compound; symmetry; system; theory; remark; result
SbVS4; No. 12; freestanding sheet, 1-layer; r²SCAN+rVV10; -; "electronic DOS in a window of about ±0.2 eV centered on the Fermi energy 0.320 states/eV per atom; spin polarization P close to the Fermi level 80.45 %; maximum spin magnetic moment on a single atom 1.617 Bohr magnetons"
InCu3O2; No. 72; -; DFT-r2SCAN; -; enthalpy of formation -0.50 eV per atom
Pb2Cd2SnSe5 (100); No. 166; slab thickness = 10.7 Å; DFT-r2SCAN; -; CBM depth below vacuum 4.15 eV
eta-manganese(II) nitride (101); No. 139; slab thickness = 8.2 Å; DFT-r2SCAN; not the ground state; calculated band-gap energy 0.00 eV
CdMg2S3; Cm; -; DFT-HSE06; -; calculated band-gap energy 3.33 eV
Pb7SeTe6; No. 139; -; AM05; -; "calculated width of the largest electronic gap close to EF 0.573 eV; calculated energy gap between occupied and unoccupied states 0.573 eV"
Ba7Al13; No. 164; In(Al) center (11-fold site), 1 out of 26; PET-MAD-S 1.6 (machine-learned potential); -; energy of substitution -0.38 eV
Ag2ZnGeTe4; No. 121; Br(Te) center, 1 out of 16; DFT (LDA); -; electronic DOS in a window of about ±0.4 eV centered on the Fermi energy 0.315 states/eV per atom
ScAlGe (010); No. 63; slab thickness = 19.6 Å; DFT-PBEsol; -; calculated band-gap energy 0.00 eV
Hf2WTiO8; C2; neutral Hf vacancy, 36-atom cell, from the pure elements; DFT-r2SCAN; doubtful; formation energy 3.81 eV
CaRh2O6; P-31m; neutral Rh vacancy, 27-atom cell; DFT-r2SCAN; doubtful; "electronic DOS in a window of about ±0.4 eV centered on the Fermi energy 0.258 states/eV per atom; spin polarization P close to the Fermi level 57.39 %; cell spin magnetic moment 3 Bohr magnetons; maximum spin magnetic moment on a single atom 1.128 Bohr magnetons"
MgZr2Rh; No. 99; v(Rh) (q = 0) center, vs. pure elements, 32 atoms/cell; TPSS; doubtful: it includes the strain energy of another functional's geometry; formation energy 2.22 eV
Mg4CuZn; No. 97; -; PBEsol+D3(BJ); doubtful; electronic DOS in a window of about ±0.2 eV centered on the Fermi energy 0.314 states/eV per atom
CuAuSn (110); No. 216; slab thickness = 6.4 Å; DFT-r2SCAN; -; surface energy σ 0.84 J m-2
W4IrCuAl10; No. 123; -; DFT (LDA); -; electronic DOS in a window of about ±0.4 eV centered on the Fermi energy 0.401 states/eV per atom
Sc4Al3N7; No. 8; v(Al) (q = 0) center (site 3 of 3), supercell of 42 atoms; DFT-r2SCAN; -; "average outward relaxation of the first-neighbor shell around the defect 0.179 Å; largest atomic shift in the host crystal 0.242 Å"
Ag3Al2GaS6; No. 157; -; DFT-PBEsol; -; "⟨ε∞⟩ 8.860; directionally averaged long-wavelength refractive index 2.977"
In3GaN4; P-4m2; neutral In vacancy (site 1 of 2), 32-atom cell; DFT-HSE06; -; "calculated width of the largest electronic gap close to EF 0.739 eV; calculated energy gap between occupied and unoccupied states 0.739 eV; cell spin magnetic moment 3 Bohr magnetons; maximum spin magnetic moment on a single atom 0.743 Bohr magnetons"
TiAl3 (titanium trialuminide); No. 139; -; PBEsol+DMFT; -; "largest long-lived d-shell local moment in the paramagnetic state 0.127 Bohr magnetons; max. d-shell μ_inst 1.668 Bohr magnetons"
Au5SiSb; No. 123; Sb(i) (q = 0) center, vs. pure elements, 28 atoms/cell; LAK; doubtful: it includes the strain energy of another functional's geometry; formation energy 4.05 eV
YZrZn2; No. 225; -; DFT-r2SCAN; -; enthalpy of formation -0.28 eV per atom
BaLaNO (100); No. 29; slab thickness = 11.1 Å; TASK; -; VBM depth below vacuum 1.34 eV
LiBrF4; No. 82; S(Br) center, x_S = 12.5%; rMS-RPBEl; -; "calculated width of the largest electronic gap close to EF 2.083 eV; calculated energy gap between occupied and unoccupied states 2.083 eV"
sinoite (disilicon dinitride oxide); -; In(Si) center, 1 out of 16; DFT-r2SCAN; -; energy of substitution 6.36 eV
CoPt2Ni4; No. 160; -; DFT-r2SCAN; -; "electronic DOS in a window of about ±0.2 eV centered on the Fermi energy 0.887 states/eV per atom; spin polarization P close to the Fermi level -65.67 %; maximum spin magnetic moment on a single atom 2.066 Bohr magnetons"
hexagonal lanthanum oxide; No. 164; -; DFT (LDA); doubtful; average electron effective mass 1.29 m_0
Sc3CoAg2; No. 65; -; SevenNet-l3i5 (machine-learned potential); -; enthalpy of formation -0.30 eV per atom
ordered Hg0.25Zn0.75S; No. 215; Cl(S) center, x_Cl = 25%; DFT-HSE06; -; "calculated width of the largest electronic gap close to EF 1.357 eV; calculated energy gap between occupied and unoccupied states 0.000 eV"
ScPt2Zn3; No. 191; v(Zn) (q = 0) center, vs. pure elements, 36 atoms/cell; r²SCAN+SOC; -; formation energy 1.03 eV
Zr2Pt2AlBi (110); No. 122; slab thickness = 11.2 Å; DFT-r2SCAN; -; "mean NN distance 2.632 Å; z_max − z_min of the slab's atomic positions 9.652 Å; min. internuclear distance 2.536 Å"
Ta2Nb5MoAsP7; Cm; close pair; DFT-HSE06; -; calculated energy gap between occupied and unoccupied states 0.000 eV
HfTa5Mo4 (101); No. 123; slab thickness = 9.5 Å; DFT-HSE06; doubtful: it includes the strain energy of another functional's geometry; surface energy σ 3.01 J m-2